Simulation summary

- Al2NP in P3m1, no. 156, uniaxial strain ε = +2.4% along [1-100]: DFT-PBE volume 15.4 Å³/atom